1. a-SiO₂ with an OH site density of 4.1 sites/nm², reaction [C2H2N3]* + HfCp(NMe2)3 → NMe2* + [C2H2N3]Hf(C5H5)(NMe2)2 (HfCp(NMe2)3 = (cyclopentadienyl)tris(dimethylamido)hafnium) at a full inhibitor layer of 1,2,4-triazole (bound by triazole + OH* → C2H2N3* + H2O; 3.4 per nm²), 1.45 nm² cell: rev-vdW-DF2//r2SCAN+rVV10 (remark: not checked against measurements; a higher saddle may lie on the way; an unconfirmed saddle; one patch of a glass that a learned potential made; the slab has a lower form) transition-state energy (relative to the separated reactants) -0.41 eV, activation barrier (from the adsorbed state) 0.37 eV
2. underdense amorphous InGaZnO₄ of density 5.53 g/cm³, In atom (bonded to 5 O; to 6 O without the defect; 2.73 Å from the defect) at an O vacancy holding one H (charge +1; as H on metal; the missing O was bonded to 2 In and 1 Ga; nearest metals Ga at 2.0 Å, In at 2.1 Å, In at 2.7 Å, Ga at 3.0 Å and Zn at 3.3 Å): LAK on r2SCAN geometries (remark: such values missed their lab check, which had only other elements; a learned potential made the glass) quadrupole coupling C_Q of ¹¹⁵In 229 MHz